4H-SiC, Ca<sub>Si</sub> center, Si_k site, net magnetic moment 2 μB when the charge is 0 and 1 μB when it is -1 by DD-r²SCAN (remark: the spin is unsure; such values missed their lab check) -> photoluminescence linewidth at 0 K for recombination of a conduction-band electron with the defect in charge state 0 0.36 eV, full width at half maximum of the emission band at 0 K for hole capture at charge -1 0.33 eV
SiO<sub>2</sub>(101) (α-cristobalite, 4.9 single silanols/nm²), band of the C-C stretch of CH bonded to two C and Hf (the higher in wavenumber of 2 such; 2 modes per cell) at the reacting site after the step O-Hf(C5H5)(NMe2)2* → O-HfH(C5H5)(NMe2)* + MeN=CH2 (earlier: HfCp(NMe2)3 binds at O-H and loses NMe2 as HNMe2), slab model with a cell area of 1.6 nm² by rev-vdW-DF2 (remark: not checked against measurements; the product may have lower forms) -> IR band intensity per simulation cell (electric field along the surface normal) 0.2 km/mol
gaseous FeI, name: iron monoiodide by ωB97M-V//ωB97X-D3(BJ) (remark: a ground state's spin is unsure) -> E(cation//cation) − E(cation//neutral) -0.12 eV, ΔE<sub>relax</sub> (anion, neutral geometry → anion geometry) -0.05 eV
gaseous LaCl3(NH3), name: amminetrichlorolanthanum by binary-encounter-Bethe (BEB) theory on Hartree-Fock orbitals with an ωB97M-V threshold (remark: not checked against measurements; Hartree-Fock's electronic state may differ from DFT's) -> electron-impact TICS at 12 eV 0.478 Å², electron-impact TICS at 15 eV 3.25 Å², electron-impact TICS at 20 eV 7.45 Å², electron-impact TICS at 30 eV 12.7 Å², electron-impact TICS at 50 eV 16.9 Å², electron-impact TICS at 70 eV 17.6 Å²
TS for inward diffusion of F at Si-terminated Mo<sub>3</sub>Si(110), 1.5 × 10¹⁴ F atoms/cm², between the preferred adsorption site and the preferred site up to 2.15 Å below the surface by rev-vdW-DF2 (remark: the saddle leads to a state with a displaced host atom) -> maximum displacement of the host atoms 1.39 Å, host-lattice strain energy 2.95 eV
H<sub>2</sub> on the (0001) surface of ruthenium by rev-vdW-DF2 -> ΔE<sub>ZPE</sub> upon adsorption 0.08 eV, adsorbate net charge from Bader charge analysis -0.05 e, Δφ on adsorption at 1.02 nm² per adsorbate -0.19 eV, highest harmonic wavenumber of the adsorbate 2277 cm⁻¹
cyclo[CH2CH2CH2CH2CH2] adsorbed on Si-terminated ZrSi2(021) (axes c < a < b) by optB88-vdW//rev-vdW-DF2 (remark: the same calculation in rev-vdW-DF2 missed its lab check on binding energies) -> ΔG of adsorption at 200 °C and a pressure of 10 Pa, harmonic adsorbate model 0.66 eV, ΔG of adsorption at 300 °C and a pressure of 10 Pa, harmonic adsorbate model 0.89 eV, ΔG of adsorption at 400 °C and a pressure of 10 Pa, harmonic adsorbate model 1.12 eV
one antimony atom incorporated on the tantalum sublattice of Al<sub>3</sub>Ta at 4.0 Å below the aluminum-terminated (110) face, Sb shifts off the site during geometry optimization by rev-vdW-DF2 (remark: this method missed its lab check on pure metals) -> ΔE for host + SbH<sub>3</sub>(g) → host with Sb in place of one Ta + 3/2 H<sub>2</sub>(g) + Ta(s) 1.39 eV
gas-phase dissociation Hdmpd → (CH3)2CCHCCH2 + CH3, parent molecule: 2,4-dimethyl-1,3-pentadiene by CCSD(T)//ωB97X-D3(BJ) (remark: not checked against measurements) -> D_0 3.74 eV
aqueous-phase reaction between H<sub>3</sub>PO<sub>4</sub> and SiH<sub>2</sub>(OH)(OSiH<sub>3</sub>) forming P(O)(OH)<sub>2</sub>(OSiH<sub>2</sub>OH) and SiH<sub>3</sub>(OH), 1 M undissociated species in pure water, implicit solvent only by DLPNO-CCSD(T)/CBS//B3LYP-D4 plus ωB97M-V/SMD solvation (remark: checked against only a few measurements) -> Gibbs free energy of reaction at 25 °C 10.7 kJ/mol
Al<sub>2</sub>O<sub>3</sub> on a 4H-SiC(0001) substrate, Al atom (bonded to 4 O at 1.81 to 2.27 Å, 2 C at 2.12 to 2.33 Å and 1 Si at 2.49 Å; 2.3 Å from the defect's centre; 0.8 Å into the amorphous Al2O3 from the interface at the C face (000-1) of 4H-SiC) at a C dangling bond (backed by three Si) (charge -1; 0.9 Å into the 4H-SiC from the interface at the C face (000-1) of 4H-SiC) in a stack by HSE06 (remark: one small model of the interface) -> Al IAO charge (ground state) 1.10 e
bare Cu(100) slab, HfCl4 adsorbed on a full inhibitor layer of (dimethylamino)trimethylsilane (bound by SiMe3(NMe2) → SiC5H14N* + ½ H2; 2.0 per nm²), 1.01 nm² periodic slab, gas held at 10 Pa by transition-state theory on r²SCAN+rVV10 (remark: not checked against measurements; it binds more strongly between the inhibitors; rates may be too high at low temperature; with estimated vibrations) -> log10 θ<sub>mol</sub>,eq (fractional, non-reactive) at 250 °C -2.7
3-hexyne adsorbed on bare monoclinic WO3(001), coverage 0.92 per nm², intact by r²SCAN+rVV10 (remark: the gap nearly closes, so it's sensitive to the cell and method) -> Q<sub>Bader</sub>(adsorbate), net 1.39 e, adsorption-induced vacuum level shift -1.38 eV
gas-phase reaction TiCp2Me2 → TiCp2Me + Me by a collision-limit estimate on ωB97M(2)//PBE0-D3(BJ) (remark: not checked against measurements) -> log10(k∞,max/s⁻¹) at 200 °C -1.6, log10(k∞,max/s⁻¹) at 300 °C 2.0, log10(k∞,max/s⁻¹) at 400 °C 4.5
bare α-Al2O3(0001), ligand transfer O* + Hacac → O-H* + acac*, which hands acac to a top Al atom (originally bonded to 3 O), 1.37 nm² cell by RPBE//r²SCAN+rVV10 (remark: not checked against measurements) -> energy of adsorption before the reaction step (negative if bound) -0.61 eV, reaction energy from the separated reactants to the product -1.67 eV
detachment of CH<sub>2</sub>CHCH<sub>2</sub> from surface-bound Al(CH<sub>2</sub>CHCH<sub>2</sub>), with both CH<sub>2</sub>CHCH<sub>2</sub> and Al staying adsorbed, on Al/Co-terminated CoAl(110) by rev-vdW-DF2 (remark: this method puts whole depositions too far uphill) -> reaction energy for separately adsorbed reactants and products 0.16 eV